Simulation summary

[optB88-vdW on rev-vdW-DF2 geometries] Re(0001) (clean surface), ordered monolayer of the carboxylic acid C5H10O2 (R-COOH → RCOO* + ½ H2, R = butyl), 3.81 molecules/nm², 1 per cell (remark: not checked against measurements): ΔE_rxn per molecule (vs uncoated surface + gas, negative if favourable) = -1.94 eV